[r²SCAN] Mg4In3Sn (Pmma, No. 51): imaginary part of the dielectric constant due to interband transitions at 0.5 eV = 166, imaginary part of the dielectric constant due to interband transitions at 0.75 eV = 91, imaginary part of the dielectric constant due to interband transitions at 1 eV = 48, imaginary part of the dielectric constant due to interband transitions at 1.25 eV = 35, imaginary part of the dielectric constant due to interband transitions at 1.5 eV = 25, imaginary part of the dielectric constant due to interband transitions at 2 eV = 20
[r2SCAN+rVV10] Sb2Br9 (P-3m1, No. 164): imaginary part of the dielectric constant due to interband transitions at 0.5 eV = 1.0, imaginary part of the dielectric constant due to interband transitions at 0.75 eV = 2.5, imaginary part of the dielectric constant due to interband transitions at 1 eV = 2.6, imaginary part of the dielectric constant due to interband transitions at 1.25 eV = 2.8, imaginary part of the dielectric constant due to interband transitions at 1.5 eV = 3.2, imaginary part of the dielectric constant due to interband transitions at 2 eV = 2.0